Simulation summary

Formula  Symmetry  System  Theory  αL(300 K) from MD with a DFT-corrected MLIP [10⁻⁶/K]
AlCoO3  R3c, #161  temperature: 800  PET-MAD corrected by r2SCAN+U, by classical dynamics at 300 K  8.3